crystal & symmetry & case & method & carbon-13 contact hyperfine coupling [MHz] & dipolar part of the ¹³C hyperfine interaction, (A∥ − A_iso)/2 [MHz] & N↑ − N↓ in the atom's Voronoi cell [electrons] \\
\hline
4H-CSi & #186 & (P_Si + Cᵢ) complex, 4H polytype, charge 0, spin 1/2, on the hexagonal site of Si, about Cs symmetry, nucleus: C with 1 P at 1.80 Å and 3 Si at 1.88 to 1.93 Å, 2.84 Å from the atom with the most spin, mean of 2 alike & PBEsol on HSE06 geometries & 33.0 & 2.83 & 0.030 \\